The (111) surface of V6GaSn in Pm-3 was studied in DFT-r2SCAN, where its surface formation energy equals 2.20 J/m^2.